First-principles data

DFT (r2SCAN) predicts that a free-standing 1.32 nm thick (111) film of Rh in Fm-3m (6 atomic layers, 300 K, current along [10-1], by projection on atomic spheres) (remark: magnetic here, unlike the bulk, perhaps spuriously; functionals differ widely on its moments) has a proportion of the total ballistic conductance G_bal in atomic plane 1, counting from the top of 18.1 %, a proportion of the total ballistic conductance G_bal in atomic plane 2, counting from the top of 17.1 % and a proportion of the total ballistic conductance G_bal in atomic plane 3, counting from the top of 14.8 %.
B2GP-PLYP-D3(BJ)//ωB97X-D3(BJ) predicts that ion-pair production in the gas phase (e + RuI(CO)2 → Ru(CO)2⁺ + I⁻ + e) (remark: not checked against measurements) has a thermochemical threshold at 0 K of 7.58 eV.
hybrid DFT (HSE06) predicts that wurtzite Al0.83Sc0.17N with La on 4.17% of the cation sites (stress-free, one quasi-random Al38Sc8La2N48 cell) has a piezoelectrically stiffened longitudinal sound velocity along the c axis of 9.34 km s⁻¹.
PBE0-D3(BJ) on r2SCAN+rVV10 geometries predicts that the reaction Si-CH3 + HF → Si-F + CH4 of one molecule with one Si-CH3 bond in OSG (SiCOH) with one methyl group per three Si atoms (modeled as Si30C10O55H30) (at one 1.83 Å bond picked for a low transition state, with the attacked Si bonded to 3 O and 1 C, and the leaving C to 3 H and 1 Si at angles of 109°, 111° and 113° to the bond) (remark: barely checked against measurements; the glass is a bond-switching model; probably about 0.2 eV too low, to judge by coupled cluster on molecules) has an energy of the activated complex relative to the free gas and the bare glass of 1.47 eV and a ΔE‡ relative to the molecule's lowest minimum beside the bond of 1.69 eV.
transition-state theory on r2SCAN+rVV10 predicts that tricarbonyl(trimethylenemethane)ruthenium adsorbed on a full inhibitor layer of aniline (bound by aniline + OH* → C6H6N* + H2O; 3.9 per nm²), less one molecule per cell, on amorphous Ta2O5 with 4.7 OH per nm² (1.27 nm² cell) (remark: not checked against measurements; one patch of a glass that a learned potential made; the slab has a lower form; with estimated vibrations) has an Arrhenius activation energy Ea,des for desorption of the intact molecule, T = 250 °C of 0.52 eV, a log10(A_des / s⁻¹) for molecular desorption at 250 °C of 17.6, a log10(k_des/s⁻¹) for molecular desorption at 150 °C of 11.3 and a log10(k_des/s⁻¹) for molecular desorption at 250 °C of 12.5.
transition-state theory on optB88-vdW//r2SCAN+rVV10 gives the reaction Hf(MeCp)2Me(OMe) → C14H19HfO* + H* (by C-H scission; Hf(MeCp)2Me(OMe) = methoxo(methyl)bis(methylcyclopentadienyl)hafnium) at a full inhibitor layer of bis(dimethylamino)dimethylsilane (bound by SiMe2(NMe2)2 → SiC6H17N2* + ½ H2; 1.9 per nm²) on bare Ru(0001) (1.57 nm² cell, gas at 10 Pa) (remark: not checked against measurements; the inhibitors move aside, over an unknown barrier; with estimated vibrations) an activation energy of the reaction from the adsorbed state, from the local Arrhenius slope at 250 °C of 1.48 eV, a decadic logarithm of the rate coefficient in s⁻¹ for reaction out of the adsorbed state at 250 °C of -3.8, a log10(k_−1/s⁻¹) for the reverse step at 250 °C of 7.0 and a decadic logarithm of the reaction probability per incident molecule at 250 °C of -13.9.
HSE06 on r2SCAN geometries predicts that an In atom (bonded to 6 O; 3.75 Å from the defect) at an O vacancy holding one H (charge -1; as H on metal; the missing O was bonded to 3 In and 1 Zn; nearest metals Ga at 1.6 Å, In at 1.7 Å, In at 2.4 Å, Zn at 3.0 Å and In at 3.6 Å) in a-InGaZnO (In:Ga:Zn = 2:1:1) (remark: such values missed their lab check, which had only other elements; a learned potential made the glass; metals trap two of the electrons, and in HSE06 such forms are almost never as stable as charge +1; the sign means little, as η is near 1) has a ¹¹⁵In C_Q of 148 MHz.
transition-state theory on optB88-vdW//r2SCAN+rVV10 gives Mo(C6H6)2 adsorbed on a full inhibitor layer of bis(dimethylamino)dimethylsilane (bound by SiMe2(NMe2)2 + H* → SiC4H12N* + C2H7N; 1.8 per nm²), less one molecule per cell, on amorphous Al2O3 with 7.2 OH per nm² (1.11 nm² cell) (remark: not checked against measurements; a structure isn't fully relaxed; one patch of a glass that a learned potential made; the slab has a lower form; with estimated vibrations) an Arrhenius activation energy Ea,des for desorption of the intact molecule, T = 250 °C of 1.12 eV, a log10(k_des/s⁻¹) for molecular desorption at 150 °C of 3.1, a log10(k_des/s⁻¹) for molecular desorption at 250 °C of 5.7 and a log10(k_des/s⁻¹) for molecular desorption at 350 °C of 7.4.